Computed values

| crystal | space group | functional | formation energy [eV/atom] |
|---|---|---|---|
| P4 Rb6 V1 | P6$_{3}$mc | r2SCAN+rVV10 | -0.49 |